At the LDA level, Mg4AsBr5 in P-62m shows a m_h* (harmonic average over directions) of 1.504 m₀, a Voigt–Reuss–Hill shear modulus of 8.44 GPa, a Young's modulus (Voigt–Reuss–Hill average) of 23.48 GPa, a second-order elastic constant C11 of 46.13 GPa, a second-order elastic constant C12 of 42.77 GPa and a second-order elastic constant C13 of 13.49 GPa.
At the PBEsol level, nickel incorporated on the iron sublattice (NiFe) in NaFeO2 in C2/m, #12 (1 in 8) (remark: doubtful: the moment doesn't fit the electron count, so bands are partly filled on this k-mesh) shows a total spin magnetic moment of the cell of 4.125 μB and a largest local spin magnetic moment μ_spin of 3.347 μB.
According to PBEsol, a nanosheet of HfTaSe4 in P2/m, #10 (2 layers) has an electron work function of 4.92 eV.
According to rev-vdW-DF2, the (001) surface of MgPt2Al in P2_1, #4 (14.9 Å film) (remark: doubtful) has a DOS within ~0.2 eV of E_F of 0.338 states/eV per atom.